Simulation summary

r²SCAN+U run on Al2VO4 (Pma2) finished: lead of parallel spins over the best other order = -255 meV per magnetic atom